Calculated properties

DFT (LDA) predicts that a CoNiSi$_{4}$(001) slab (space group C2/m, #12) (t$_{film}$ = 19.3 Å) (remark: doubtful: it includes the strain energy of another functional's geometry) has a surface energy γ of 2.2 J m-2.

DFT-PBEsol predicts that a L10 NiCu(110) slab (space group P4/mmm, #123) (t$_{film}$ = 3.5 Å) has a surface energy γ of 2.3 J m-2.

MACE-MPA-0 (machine-learned potential) predicts that the (100) surface of PtNiGeSi (space group Pmn21) (7.0 Å film) has a surface energy γ of 1.3 J m-2.

PW91 gives a cubic CeO$_{2}$(111) slab (t$_{film}$ = 12.5 Å) (remark: doubtful: it includes the strain energy of another functional's geometry) a surface energy γ of 0.6 J m-2. Measurements on CeO2 (Fm-3m) find a mean surface energy of 0.86 J/m² (surface enthalpy, hydrated surface, averaged over facets, calorimetry on nanoparticles).

PET-OMat-S (machine-learned potential) gives a layered hexagonal AlN(11$\bar{2}$0) slab (space group P6$_{3}$/mmc, #194) (t$_{film}$ = 16.5 Å) a surface energy γ of 2.0 J m-2.

DFT-PBEsol predicts that an Al$_{2}$Ge$_{2}$O$_{7}$(001) slab (space group C2/c, #15) (t$_{film}$ = 4.6 Å) has a surface energy γ of 1.4 J m-2.

DFT-PBEsol gives a cubic InN(110) slab (t$_{film}$ = 10.6 Å) a surface energy γ of 1.5 J m-2.

MACE-MPA-0 (machine-learned potential) gives a corundum-type Ti$_{2}$O$_{3}$(0001) slab (space group R$\bar{3}$c, #167) (t$_{film}$ = 9.3 Å) a surface energy γ of 1.2 J m-2.

PET-OMAD-S (machine-learned potential) predicts that a Mg$_{2}$ZnO$_{3}$(001) slab (space group Immm, #71) (t$_{film}$ = 4.5 Å) has a surface energy γ of 2.3 J m-2.

MACE-MPA-0+D3(BJ) (machine-learned potential) gives a B3 ZnO(110) slab (t$_{film}$ = 8.1 Å) a surface energy γ of 1.3 J m-2.

MACE-MPA-0 (machine-learned potential) gives the (001) surface of Au (space group Fm-3m) (10.3 Å film) a surface energy γ of 0.9 J m-2. Experimentally, Au (Fm-3m) has a mean surface energy of 1.35 J/m² (solid-vapor).

DFT-PBEsol predicts that a WMoSi$_{4}$(100) slab (space group C2/m, #12) (t$_{film}$ = 7.8 Å) has a surface energy γ of 2.7 J m-2.

MEAM (force field) gives the (111) surface of L12 FePd3 (space group Pm-3m) (4.5 Å film) a surface energy γ of 1.8 J m-2.

DFT-PBE gives a zincblende ZnSe(110) slab (t$_{film}$ = 8.1 Å) a surface energy γ of 0.3 J m-2. As measured, it has a surface energy of 0.6 J/m² ((110) face, fracture energy, fracture experiments).

DFT (LDA) predicts that a 6H-ZnS(10$\bar{1}$0) slab (space group P6$_{3}$mc, #186) (t$_{film}$ = 7.8 Å) (remark: doubtful: it includes the strain energy of another functional's geometry) has a surface energy γ of 1.1 J m-2.

DFT-PBEsol predicts that a RuRh$_{5}$(100) slab (space group C2/m, #12) (t$_{film}$ = 22.7 Å) has a surface energy γ of 2.7 J m-2.

DFT-r2SCAN predicts that the (100) surface of CeNi2Ge2 (space group I4/mmm) (8.2 Å film) (remark: doubtful: it includes the strain energy of another functional's geometry) has a surface energy γ of 1.5 J m-2.

DFT-PBEsol predicts that a L12 LiAl$_{3}$(111) slab (t$_{film}$ = 6.9 Å) has a surface energy γ of 0.9 J m-2.

vdW-DF-C09 gives a BaZnO$_{2}$(10$\bar{1}$0) slab (space group P3$_{1}$21, #152) (t$_{film}$ = 6.8 Å) (remark: doubtful: it includes the strain energy of another functional's geometry) a surface energy γ of 1.3 J m-2.

DFT (LDA) gives an AgAl(10$\bar{1}$1) slab (space group R$\bar{3}$m, #166) (t$_{film}$ = 10.2 Å) (remark: doubtful: it includes the strain energy of another functional's geometry) a surface energy γ of 1.1 J m-2.

PET-MAD-S 1.6 (machine-learned potential) predicts that a Zn$_{2}$SeTe(11$\bar{2}$0) slab (space group R3m, #160) (t$_{film}$ = 4.2 Å) has a surface energy γ of 0.3 J m-2.

MACE-MPA-0 (machine-learned potential) gives a famatinite-type Cu$_{3}$SbSe$_{4}$(100) slab (t$_{film}$ = 11.5 Å) a surface energy γ of 0.5 J m-2.

DFT (LDA) predicts that a wurtzite InP(10$\bar{1}$0) slab (t$_{film}$ = 14.3 Å) has a surface energy γ of 0.7 J m-2. As measured, InP (F-43m) has a surface energy of 0.86 J/m² (single crystal, (110) face, indentation bend fracture).

EAM (force field) predicts that the (100) surface of Fe4Co (space group C2/m) (3.5 Å film) has a surface energy γ of 1.6 J m-2.